Formula & Space group & Case & Functional & Result \\
\hline
(20-1)-oriented HfAu4In surface & C2/m & terminated by a half-occupied layer of Au2In over HfAu2 & r2SCAN & outward relaxation of surface In atoms relative to the slab center -0.17 Å \\
(10-11)-oriented Sc2AsS surface & R-3m & terminated by a half-occupied layer of S over Sc & r2SCAN & outward relaxation of surface S atoms relative to the slab center -0.09 Å \\